| crystal | system | method | remark | H–O separation at the saddle point for the bond that forms [Å] | Si–O separation at the saddle point for the bond that forms [Å] | dTS(O–H) of the bond cleaved in the reaction [Å] | dTS(Si–O) of the bond cleaved in the reaction [Å] | lower bound on the imaginary frequency along the reaction coordinate at the transition state [cm-1] |
|---|---|---|---|---|---|---|---|---|
| methylated a-SiO2 (SiOCH model) with 2.8 Si-CH3 and 1.4 OH per nm² | reaction OH* + phenol → OPh* + H2O, 1.45 nm² of surface per supercell | r2SCAN+rVV10 | one patch of a glass that a learned potential made; the slab may have a lower form | 1.36 | 1.84 | 1.10 | 1.84 | 570 |